Calculated properties

Mg2PtZn (Cmcm) was studied in r²SCAN, where its energy of formation equals -0.62 eV/atom.
Within r²SCAN, Ir2 Sn4 Sr3 (C2/m) is found to have a shear modulus of 26.9 GPa, a Young's modulus of 69.6 GPa, a Poisson ratio of 0.29, a density of 7.60 g/cm³, a hydrostatic bulk modulus of 54.6 GPa and a universal anisotropy index of 0.85.